Simulation summary

When MgPbS₂ (C2/m) is calculated with r²SCAN+rVV10+SOC, the hole mass (harmonic mean over directions) is 0.319 m_e.
We ran LDA on GeLaO₆Ta (P3̄1c) (remark: doubtful) and found that its hole mass (harmonic mean over directions) is 4.797 m_e.
When AlInMgSSe₃ (P1) is calculated with r²SCAN (remark: doubtful), the hole mass (harmonic mean over directions) is 1.058 m_e.
We ran LDA on AuLuO₂ (P6₃/mmc) and found that its hole mass (harmonic mean over directions) is 0.595 m_e.
We ran SCAN on As₃S₆Sc (R3m) and found that its hole mass (harmonic mean over directions) is 0.969 m_e.
When C₂SiTi (P4̄m2) is calculated with r²SCAN, the hole mass (harmonic mean over directions) is 1.233 m_e.
We ran TASK on S₄TeZn₅ (R3m) and found that its hole mass (harmonic mean over directions) is 0.348 m_e.
When Ba₃CaSe₄ (Cmmm) is calculated with PBEsol, the hole mass (harmonic mean over directions) is 0.431 m_e, the shear modulus (Hill average) is 24.22 GPa, the Young's modulus (Hill average) is 61.02 GPa, the Poisson's ratio (Hill average) is 0.260 and the longitudinal speed of sound in a polycrystal is 3.913 km/s.
When Ga2B6N5P3 (P3m1) is calculated with r²SCAN, the hole mass (harmonic mean over directions) is 0.370 m_e.
When NbRhPb (F-43m) is calculated with WC, the hole mass (harmonic mean over directions) is 0.433 m_e.
When CsK₃S₂ (P4̄m2) is calculated with PBEsol, the hole mass (harmonic mean over directions) is 2.073 m_e, the shear modulus (Hill average) is 7.32 GPa, the Young's modulus (Hill average) is 19.40 GPa, the elastic constant C11 is 28.86 GPa and the elastic constant C12 is 15.70 GPa.
We ran r²SCAN on Ca2In4S5O3 (Cm) and found that its hole mass (harmonic mean over directions) is 0.740 m_e and its highest zone-centre vibration of the computed cell is 477.8 cm⁻¹.
We ran r²SCAN on GeK₂MgS₄ (I4̄2m) (remark: doubtful) and found that its hole mass (harmonic mean over directions) is 1.496 m_e.
We ran r²SCAN+D3(BJ) on Au₄Cs₂KRbSe₄ (Imm2) and found that its hole mass (harmonic mean over directions) is 0.868 m_e.
We ran v2-sregTM on CF₂Sc₂ (P3̄m1) (remark: doubtful) and found that its hole mass (harmonic mean over directions) is 1.042 m_e.
When Br₆MgTh (P3̄1m) is calculated with rVV10, the hole mass (harmonic mean over directions) is 1.550 m_e, the shear modulus (Hill average) is 5.32 GPa, the Young's modulus (Hill average) is 14.18 GPa, the elastic constant C11 is 22.85 GPa, the elastic constant C12 is 6.71 GPa and the elastic constant C13 is 4.10 GPa.